second intermediate in the aqueous cleavage of the B-N bond of B(OH)2-NHB(NH2)2 (a cluster model of boron nitride) by H3PO4, 3 further explicit waters, etchant at 1 mol/L, associative path; at this point: adduct by B3LYP-D4/C-PCM => r(B–N_leaving) 1.642 angstrom
bare Mo(110) versus amorphous SiO2 with 4.1 OH per nm², initial uptake of (cyclopentadienyl)indium with no inhibitor, precursor at 10 Pa by transition-state theory on rev-vdW-DF2//r2SCAN+rVV10 (no better than guessing on published processes) (remark: this method missed its lab check on sticking probabilities; first steps on ideal surfaces, not a film's selectivity; one patch of a glass that a learned potential made; the reference surface relaxed to a lower form; the slab has a lower form; this approach missed its lab check on selectivity; uptake on Mo(110) may be too high) => log10(R_Mo(110)/R_SiO2) for uptake at 150 °C 3.1, log10(R_Mo(110)/R_SiO2) for uptake at 250 °C 3.1, log10(R_Mo(110)/R_SiO2) for uptake at 350 °C 3.1
gaseous SbH(NHMe)2, name: hydridobis(methylamido)antimony by ωB97M-V//ωB97X-D3(BJ) (remark: not checked against measurements) => vertical ionization potential 8.29 eV, ionization energy (adiabatic) 7.72 eV
hydroxyl-covered monoclinic ZrO2(-111) with a bridging OH density of 4.5 × 10¹⁴ cm⁻², surface Zr atom (bonded to 6 O, and to N of the adsorbate; 1.5 Å below the adsorbate-free surface's top heavy atom) beside the adsorbed product of the step O-Zr(NMe2)3* + H2O → O-Zr(NMe2)2(OH)* + HNMe2 (earlier: Zr(NMe2)4 binds at O-H and loses NMe2 as HNMe2), θ = 0.75 nm⁻² by r2SCAN ΔSCF on r2SCAN+rVV10 geometries (remark: its lab check passed, but had no case like this; the product may have lower forms; less sure for a transition metal in a compound) => Zr 3d5/2 BE shift from the substrate signal -0.08 eV, Zr 3d5/2 CLS in the initial-state approximation, relative to the substrate peak -0.09 eV, Zr 3d5/2 final-state shift vs. the substrate line 0.01 eV
In-Ga-Zn oxide (amorphous, 5:1:6 metal atomic ratio), O atom (bonded to 3 In and 1 Zn at 1.98 to 2.27 Å), quenched sample no. 1, free of defects by LAK on r2SCAN geometries (remark: such values missed their lab check; a learned potential made the glass) => C_Q(¹⁷O) 2.72 MHz
CH3CH2CH on the Si-terminated (111) surface of NiSi2 by rev-vdW-DF2 => net QTAIM charge on the adsorbate -0.82 e, change in work function due to adsorption of one adsorbate per 1.15 nm² -0.25 eV, harmonic ν_max of the adsorbate 3008 cm^-1
Be-doped rock-salt MgO (2 Be replacing Mg in 16 formula units), one quasi-random cell, (111) film clamped to the lattice of TiN, space group P1, pseudocubic axes a ≤ b ≤ c by DFT-LDA (remark: not checked against measurements) => lattice constant a 4.154 angstrom, lattice parameter b 4.155 angstrom, cell length c 4.167 angstrom, V per formula unit 17.98 Å^3, largest cell-angle deviation Δθ_max from 90° 1.0 degrees
β-Si3N4(0001) with 6.0 NH2 and 6.0 NH per nm², Cl atom (bonded to B; accepting an H bond from N; one of 3 alike) of intact adsorbed BCl3, coverage 0.67 per nm² by r2SCAN ΔSCF on r2SCAN+rVV10 geometries (remark: its lab check passed, but had no case like this) => Cl 2p3/2 XPS peak position on a binding-energy scale zeroed at the adsorbate-free surface's vacuum level and calibrated with one measured line 203.12 eV
brookite TiO2 with 2 substitutional In_Ti and 1 V_O in 8 formula units, most stable ordering identified (P-1), optimized at zero stress by r2SCAN+rVV10 (remark: not checked against measurements; the brookite cell's phonons weren't tested) => average Ti bond length 1.882 angstrom, effective co-ordination number of titanium 4.7, average In bond length 2.151 angstrom, effective co-ordination number of indium 5.9
In-Ga-Zn oxide (amorphous, 4:1:1 metal atomic ratio), O atom (bonded to 3 In and 1 Zn at 2.10 to 2.34 Å), quenched sample no. 4, free of defects by LAK on r2SCAN geometries (remark: such values missed their lab check; a learned potential made the glass) => C_Q(¹⁷O) -3.95 MHz
WRh3 (space group P6_3/mmc), after r2SCAN structural relaxation by HSE => G/A (ballistic) across (0001) 0.757 ×10¹⁵ S/m², G/A (ballistic) across (10-10) 0.580 ×10¹⁵ S/m², G/A (ballistic) across (11-20) 0.571 ×10¹⁵ S/m², G/A (ballistic) across (10-11) 0.742 ×10¹⁵ S/m²
the reaction Rh(acac)3* → Rh(CH3C(O)CHC(CH2)O)(acac)2* + H* on Rh(111) precovered with 23.5 B per nm², 1.57 nm² cell, acac: acetylacetonate by r2SCAN+rVV10//rev-vdW-DF2 (remark: this method puts whole depositions too far uphill; the surface itself rearranges; the layer rearranges into a higher form than its reference, and a lower one may exist; the layer has a lower arrangement that the search missed; the search may have missed a lower arrangement of the layer; the slab's lower magnetic state isn't used) => energy change of the surface reaction, each species adsorbed on its own -3.06 eV
the reaction Si2H6* + I* → SiH3SiH2* + HI* on Si-terminated TaSi2(10-12) precovered with 6.5 I per nm², 1.53 nm² cell by r2SCAN+rVV10//rev-vdW-DF2 (remark: the same calculation in rev-vdW-DF2 missed its lab check on clean surfaces' barriers; the barrier may be too high, as the path starts above the reactants' lowest state; the surface itself rearranges; the layer rearranges into a higher form than its reference, and a lower one may exist; the search may have missed a lower arrangement of the layer; the clean surface was searched harder than the layer; only an estimate, as no saddle converged; it binds differently on the clean surface) => TS energy shift, covered minus clean surface, gas-referenced 4.12 eV
Ru(0001), with a quarter layer of O in hcp hollows (2×2), C atom (bonded to 3 H and B; C-B 1.64 Å) of intact adsorbed BMe3, coverage 0.99 per nm² by PBEsol ΔSCF on r2SCAN+rVV10 geometries (remark: its lab check passed, but had no case like this) => C 1s binding energy (referenced to the Fermi level, calibrated to one measured line) 282.69 eV
NbAs (space group I41md), free-standing 1.77 nm thick (001) film, 12 atomic layers, unlike faces with the top one Nb-terminated by r²SCAN (remark: magnetic here, unlike the bulk, perhaps spuriously) => largest local magnetic moment on any atom 1.23 Bohr magnetons, minimum local magnetic moment (negative if antiparallel to the largest) -0.05 Bohr magnetons, summed site magnetic moments Σm_i per 12-atom cell 1.26 Bohr magnetons
aqueous half-reaction [Cu(C2H7NO)(H2O)4]²⁺ + e⁻ ⇌ [Cu(C2H7NO)(H2O)]⁺ + 3 H2O, ligand, in any protonation state: ethanolamine by ωB97M-V/SMD//B3LYP-D4 with 12 explicit outer waters (remark: the method's mean absolute error on like measurements is 0.19 V) => standard electrode potential vs SHE -0.02 V